scalar-relativistic r2SCAN predicts that an isolated pair of neutral Br and Ir atoms (lowest electronic state found, spin-unrestricted) has a ⟨S²⟩(R = 0.35 Å) of 0.00, a ⟨S²⟩(R = 0.4 Å) of 0.00, a ⟨S²⟩(R = 0.45 Å) of 0.00, a ⟨S²⟩(R = 0.5 Å) of 0.00, a ⟨S²⟩(R = 0.6 Å) of 0.00 and a ⟨S²⟩(R = 0.7 Å) of 0.00.

ωB97M-V//ωB97X-D3(BJ) predicts that gaseous CoCp(OH2) (name: aqua(cyclopentadienyl)cobalt) has a Co(3d) character of the attached electron's orbital in the anion's rearranged structure of 88 %, a C(2p) character of the attached electron's orbital in the anion's rearranged structure of 5 % and a root-mean-square (RMS) radius of the attached electron's orbital in the structurally rearranged anion of 1.0 Å.

HSE06 (relaxed in HSE06) gives fluorine substituting for oxygen in amorphous InGaZnO4 generated with a cooling rate of 270 K/ps (on a fourfold-coordinated O site with Zn (1.89, 1.95, 2.10 Å) and In (2.17 Å) neighbors in the pristine host) (remark: a learned potential made the glass; not checked against measurements; one site in one model) an O vacancy filling energy relative to ½F2 (q = 0 empty, q = +1 filled, E_F at the CBM, negative if exothermic) of -3.75 eV and an O vacancy filling energy relative to ½F2 (q = +2 empty, q = +1 filled, E_F at the CBM, negative if exothermic) of -4.46 eV.

r2SCAN+rVV10//rev-vdW-DF2 gives TaCl2 adsorbed on Si-terminated TaSi2(10-12) (remark: the same calculation in rev-vdW-DF2 missed its lab check) a formation energy referenced to solid Ta and gas-phase HCl and H2 of -3.14 eV.

rev-vdW-DF2 predicts that the reaction CNH* → CN* + H* on Al/Rh-terminated RhAl(110) has a stretched N-H bond length in the TS geometry (bond breaking) of 1.52 Å, a modulus of the imaginary harmonic frequency of the transition structure on a rigid slab of 945 1/cm, a q_ads(TS), net Bader charge of -0.49 e and a ZPE correction to E_a,fwd of -0.16 eV.

optB88-vdW//r2SCAN+rVV10 gives the reaction MoO2(acac)2 → C10H13MoO6* + H* (by C-H scission; MoO2(acac)2 = bis(acetylacetonato)dioxomolybdenum) on clean W(110) (1.48 nm² supercell) (remark: r2SCAN+rVV10 missed its lab check on barriers; other bonds change too) a transition-state energy referenced to the reactants at infinite separation of -5.18 eV and a highest energy barrier from a minimum lying on the path itself of 0.33 eV.

HSE06-D3(BJ)//r2SCAN+rVV10 predicts that the reaction PH2C(CH3)3(g) → PHC(CH3)3* + H* (dissociative adsorption; PHC(CH3)3 goes to the Ga atom and H to the As atom) at a threefold atom at the trench's edge and the dimer atom that it bears (bare Ga and bare As) on bare GaAs(001)-β2(2×4) (2.55 nm² surface cell) (remark: not checked against measurements) has a reactant adsorption energy (negative if bound) of -1.60 eV and a reaction energy from separated reactants to product of -0.93 eV.

TASK gives an interstitial H defect in the near-interface region of an amorphous HfO2/monolayer WSe2 stack (0.3 Å into the monolayer WSe2 from interface 1, bonded to 1 O at charge +1, bonded to 1 Hf at charge -1) (remark: one site in one model; its depth differs with its charge; the same calculation in HSE06 missed its lab check) a (+1/-1) charge transition level above the VBM of monolayer WSe2 of 1.18 eV.